compound	space group	theory	remark	highest zone-center phonon frequency [cm⁻¹]
tetragonal CdRu2Al3	P4/mmm	GGA-PBEsol	without LO-TO splitting	412